Simulation summary

Task: estimate the CHGNet 0.3.0 (machine-learned potential) result for YNiB2 (space group Amm2) (+2.25% uniaxial strain along [100]).
Answer: mean atomic volume 13.8 Å^3/atom

Q: What does SCAN give for CaLu3 (space group P-6m2)?
A: The calculated band gap E_g is 0.00 eV.

Task: estimate the PET-MAD-S 1.6 (machine-learned potential) result for HfTa2Mo (space group P4/mmm).
Answer: VRH shear modulus G 67.15 GPa, polycrystalline Young's modulus (Hill) 173.8 GPa, C11 239.9 GPa, C12 98.14 GPa, C13 103.3 GPa and C33 184.8 GPa

Task: estimate the DFT-r2SCAN result for Mn (space group R-3m) (at 15 GPa).
Answer: lowest optical-branch frequency at the BZ center (negative for an imaginary mode) 125.5 cm⁻¹

Q: What does DFT-HSE06 give for paraelectric Al2BaO4 (+0.75% uniaxial strain along [1-100])?
A: The avg. transverse strain ε_T is -0.198 %.

Q: What does DFT-HSE06 give for CaHf2O6Sr (space group Imm2)?
A: The mean atomic volume is 13.3 Å^3/atom.

Q: What does DFT-r2SCAN give for Br6CsV (space group C2/m)?
A: The mean atomic volume is 36.1 Å^3/atom.

Q: What does GFN1-xTB (tight binding) give for 4H-CSi (space group P63mc) (-1% biaxial strain in the (10-10) plane)?
A: The E(ε) − E(0) is 3.264 meV per atom and the direction-averaged in-plane stress σ_ip (positive for tension) is -4.676 GPa.

Q: What does DFT-r2SCAN give for InPt2Sn (space group P4/mmm) (on the lattice of Rh2InSn)?
A: The ab-plane ρ × λ is 10.65 10⁻¹⁶ Ω m² and the product of resistivity and electron mean free path along the c direction is 8.969 10⁻¹⁶ Ω m².

Task: estimate the DFT-PBEsol result for AgLaTe (space group P4/nmm).
Answer: mean atomic volume 28.2 Å^3/atom

Q: What does DFT-r2SCAN give for Ga2AlP3 (space group I-4m2) (at 4.5 GPa)?
A: The lattice parameter a is 3.802 Å, the c lattice constant is 16.11 Å, the calculated density is 3.700 g/cm^3, the mean nearest-neighbour (NN) spacing is 2.326 Å, the minimum first-shell distance around Al is 2.328 Å and the longest Al bond length in the first coordination shell is 2.328 Å.

Q: What does optB88-vdW give for Ag3Al (space group Pm-3m)?
A: The D(E) averaged from about 0.2 eV below to about 0.2 eV above E_F is 0.309 states/eV per atom and the average v_F is 11.43 10⁵ m/s.

Q: What does PET-OMat-S (machine-learned potential) give for Co2IrNb (space group P4/mmm)?
A: The C44 is 174.9 GPa, the Poisson's ratio (Voigt–Reuss–Hill average) is 0.257, the polycrystalline longitudinal elastic wave velocity v_l is 5.836 km s⁻¹, the transverse elastic wave velocity in the polycrystal is 3.337 km s⁻¹ and the θ_D from the mean sound velocity is 467.1 K.

Q: What does DFT-r2SCAN give for SrCu2 (space group P6/mmm) (on the lattice of SrZn2)?
A: The D(E) averaged from about 0.2 eV below to about 0.2 eV above E_F is 0.379 states/eV per atom, the average v_F is 7.319 10⁵ m/s, the unscreened plasma energy averaged over polarisation directions is 5.059 eV, the in-plane Drude plasma frequency is 5.463 eV, the c-axis Drude plasma frequency is 4.134 eV and the ρ × λ (directional average) is 15.86 10⁻¹⁶ Ω m².

Task: estimate the PET-OMat-S (machine-learned potential) result for LaSc2Zn (space group P4mm) (remark: without LO-TO splitting).
Answer: highest phonon wavenumber at q = 0 (without LO–TO splitting) 192 cm⁻¹

Task: estimate the SevenNet-0 (machine-learned potential) result for Cr2Ge2STe3 (space group R3m) (remark: doubtful: it relaxed to a cell whose proportions differ from the given one's by over 8%).
Answer: VRH shear modulus G 20.24 GPa, polycrystalline Young's modulus (Hill) 54.83 GPa, C11 86.82 GPa, C12 41.16 GPa, C13 55.57 GPa and C33 90.57 GPa

Q: What does LAK give for CrB-type SiSr (space group Cmcm) (remark: doubtful)?
A: The average v_F is 3.682 10⁵ m/s.

Q: What does revTPSS give for AlGaLiNaS4 (space group I-4)?
A: The hole effective mass (harmonic mean over directions) is 0.726 m0 and the E_mix (ref. LiNaAl2S4 and LiNaGa2S4, both I-4) is 1.830 meV per atom.

Q: What does vdW-DF give for Ba2SiSnZn2 (space group P-6m2)?
A: The C33 is 55.13 GPa, the C44 is 24.49 GPa, the Poisson's ratio (Voigt–Reuss–Hill average) is 0.212, the polycrystalline longitudinal elastic wave velocity v_l is 3.774 km s⁻¹, the transverse elastic wave velocity in the polycrystal is 2.283 km s⁻¹ and the θ_D from the mean sound velocity is 237.7 K.

Q: What does DFT-PBEsol give for CaCu2Se2 (space group P-3m1)?
A: The mean atomic volume is 18.9 Å^3/atom.

Task: estimate the r2SCAN+D3(BJ) result for Pt3TeSSe4 (space group Cm).
Answer: D(E) averaged from about 0.4 eV below to about 0.4 eV above E_F 0.230 states/eV per atom, highest zone-center phonon frequency of the computed cell 317.6 cm⁻¹ and E_mix (ref. Pt3S2Se4 and Pt3Te2Se4, both Cm) 8.044 meV per atom

Task: estimate the r2SCAN+SOC result for Hf2N3Ta (space group Immm) (remark: doubtful: it includes the strain energy of another functional's geometry).
Answer: formation energy per atom -1.58 eV/atom

Task: estimate the SevenNet-l3i5+D3(BJ) (machine-learned potential) result for F (space group Fmmm) (at 3 GPa).
Answer: lowest optical-branch frequency at the BZ center (negative for an imaginary mode) 179.4 cm⁻¹

Q: What does r2SCAN+SOC give for F2K3N4Rb (space group Cm) (at 10 GPa)?
A: The D(E) averaged from about 0.2 eV below to about 0.2 eV above E_F is 0.359 states/eV per atom.

Task: estimate the DFT-PBEsol result for Cl2LiO4Sb3 (space group Amm2) (+3% biaxial strain in the (100) plane, other dimensions held).
Answer: E(ε) − E(0) 11.48 meV per atom and direction-averaged in-plane stress σ_ip (positive for tension) 3.427 GPa

Task: estimate the r2SCAN+D3(BJ)-ATM result for CdF6RbSb (space group P312).
Answer: direction-averaged optical dielectric constant 2.297, polarization-averaged long-wavelength refractive index 1.516 and birefringence Δn (n_e − n_o) -0.124

Q: What does DFT-r2SCAN give for At3Ga2 (space group I41/amd) (-0.75% biaxial strain in the (110) plane)?
A: The mean atomic volume is 37.6 Å^3/atom.

Task: estimate the DFT-HSE06 result for BiPb2Sr (space group P4/mmm).
Answer: average v_F 6.723 10⁵ m/s

Task: estimate the DFT-PBEsol result for SrCaCdS3 (space group C2/c).
Answer: B_0 62 GPa

Q: What does DFT-PBEsol give for BaS3Ti (space group R-3c) (remark: doubtful: the cell is unstable against strain in DFT)?
A: The C11 is 62.46 GPa, the C12 is 128.6 GPa, the C13 is 56.97 GPa, the C33 is 122.1 GPa and the C44 is 22.40 GPa.

Task: estimate the HSEsol result for TiMo2Ga9 (space group Fmmm).
Answer: D(E) averaged from about 0.4 eV below to about 0.4 eV above E_F 0.282 states/eV per atom

Task: estimate the DFT-PBEsol result for Cd3HgTe4 (space group Pmm2).
Answer: mean atomic volume 34.2 Å^3/atom